Computed values

r2SCAN+rVV10 gives Cl4Nb3Se8 (P-1) a net magnetic moment of 0.00 μB per atom.

r2SCAN0 gives Ca6O8Zr (Fm-3m) a net magnetic moment of 0.00 μB per atom.

r2SCAN gives CoRh2 (P-6m2) a net magnetic moment of 0.00 μB per atom.

r2SCAN gives Al4RhRu3Sc2 (Amm2) a net magnetic moment of 0.00 μB per atom.

r2SCAN gives B2Mo4Si (Cmmm) a net magnetic moment of 0.00 μB per atom.

r2SCAN predicts that Ba2HoBiO6 (R-3) (remark: 4f moments left out) has a net magnetic moment of 0.00 μB per atom.

r2SCAN+rVV10 gives Na2ZnSiSe3S (Pc) a net magnetic moment of 0.00 μB per atom.

r2SCAN+rVV10 predicts that Nb6Ta7Te26 (Ama2) (remark: the magnetic order is undecided) has a net magnetic moment of 0.13 μB per atom.

r2SCAN+U gives O12ReTi5 (P-1) a net magnetic moment of 0.00 μB per atom.

r2SCAN gives C3Pd2V4 (R-3m) a net magnetic moment of 0.00 μB per atom.

r2SCAN predicts that AsH4Si2 (R-3) has a net magnetic moment of 0.00 μB per atom.

r2SCAN+rVV10 gives Cl3Li7O2 (I4/mmm) a net magnetic moment of 0.00 μB per atom.

r2SCAN gives K2Pt3Ge3 (Cmcm) a net magnetic moment of 0.00 μB per atom.

r2SCAN+rVV10 gives Ba3Si2Te2 (P2/c) a net magnetic moment of 0.00 μB per atom.

r2SCAN+rVV10 gives K8HC13O(OH)7 (P-1) a net magnetic moment of 0.00 μB per atom.

r2SCAN predicts that Dy2NiSi6 (Cmce) (remark: 4f moments left out) has a net magnetic moment of 0.00 μB per atom.

r2SCAN predicts that IrNaO3 (Cmcm) has a net magnetic moment of 0.00 μB per atom.

r2SCAN predicts that BeCa7F48Nb8 (R3m) (remark: the magnetic order is undecided) has a net magnetic moment of 0.12 μB per atom.

HSE06 gives Ac2O3 (R-3c) a net magnetic moment of 0.00 μB per atom.

HSE06+D3 predicts that AlGa2Hg2InS8 (C2/m) has a net magnetic moment of 0.00 μB per atom.

r2SCAN gives B6FeNi12Re2Rh8 (Fm-3m) a net magnetic moment of 0.30 μB per atom.

r2SCAN gives BaAg2SiO4 (I222) a net magnetic moment of 0.00 μB per atom.

r2SCAN predicts that Ag2O5Si2 (Ccc2) has a net magnetic moment of 0.00 μB per atom.

r2SCAN gives AlCuTe2 (Pna21) a net magnetic moment of 0.00 μB per atom.

r2SCAN+rVV10 predicts that MoO7SnTi (P21/c) has a net magnetic moment of 0.00 μB per atom.

r2SCAN gives Co14Mn4V (P-1) a net magnetic moment of 2.03 μB per atom.

r2SCAN+rVV10 predicts that K5O3Sn (C2/m) has a net magnetic moment of 0.00 μB per atom.

r2SCAN+U predicts that Mn35O40Sb2 (P-1) has a net magnetic moment of 0.19 μB per atom.

r2SCAN gives Li17Zr9N17 (R3m) a net magnetic moment of 0.00 μB per atom.

r2SCAN predicts that Ba4C14Sc14Zr7 (P-3) (remark: the magnetic order is undecided) has a net magnetic moment of 0.04 μB per atom.

r2SCAN+rVV10 gives AsBiTe3 (C2/m) a net magnetic moment of 0.00 μB per atom.

r2SCAN+rVV10 gives Hg2MgTe4Zn (I-42m) a net magnetic moment of 0.00 μB per atom.